crystal  symmetry  system  method  remark  result
Ga2AlAs3  Imm2  (100) surface, 8.0 Å film  DFT (LDA)  doubtful: it includes the strain energy of another functional's geometry  surface energy per unit area 0.8 J/m^2
A15 Mo₃Ga  Pm3̄n  neutral Mo monovacancy (V_Mo), in the molybdenum-rich limit, using a cell of 32 atoms  MACE-MPA-0 (machine-learned potential)  -  ΔE_f 2.2 eV
NbMoS2Se2  P3m1  neutral Se vacancy (site 1 of 4), 36-atom cell  r2SCAN+D3(BJ)  -  DOS within ~0.4 eV of E_F 0.426 states/eV per atom
monoclinic Zr₂Nb₃SiCN₃  Cm  -  DFT (PBEsol)  -  DOS within ~0.4 eV of E_F 0.380 states/eV per atom
rhombohedral CdInAlO₄  R3m  Pb on the In site (Pb_In), biaxially strained by +1.5% in the ordered crystal's own (0001) plane, 1 out of 4  PBE+D3  doubtful: it includes the strain energy of another functional's geometry  substitution energy 2.1 eV
In5Al3N8  Cm  -  DFT (PBEsol)  -  unit-cell parameter a 12.45 Å; unit-cell edge length b 3.352 Å; lattice constant c 11.68 Å
cubic Ba₂TiRuO₆  Fm3̄m  Ta on the Ti site (Ta_Ti), 1 of 4 replaced  DFT (PBEsol)  -  DOS within ~0.4 eV of E_F 0.323 states/eV per atom; DOS spin polarization near E_F -51.12 %; net spin magnetisation per cell 6.997 Bohr magnetons; maximum local spin moment 0.927 Bohr magnetons
monoclinic TiTa₃Nb₂C₃  Cm  -  DFT (PBEsol)  -  DOS within ~0.4 eV of E_F 0.404 states/eV per atom
WMoS3Se  P3m1  neutral S-on-Se antisite, 24-atom cell, from the pure elements  r2SCAN+rVV10  doubtful: it includes the strain energy of another functional's geometry  ΔE_f -0.5 eV
tetragonal Ti₂CTe₂  I4/mmm  Sb on the Te site (Sb_Te), 1 of 10 replaced  r2SCAN+SOC  -  DOS within ~0.4 eV of E_F 0.623 states/eV per atom
monoclinic In₇N₂P₅  Cm  -  PET-OMAD-S (machine-learned potential)  -  G_H 32.38 GPa; E_VRH 85.19 GPa; Poisson's ratio (Voigt–Reuss–Hill average) 0.316; empirical-model Hv 4.889 GPa
rhombohedral ordered Sn₀.₅Si₀.₂Ge₀.₃  R3m  -  DFT (PBEsol)  -  DOS within ~0.4 eV of E_F 0.169 states/eV per atom; SnGe–SnSi mixing energy (R3m endmembers as reference) 3.752 meV/atom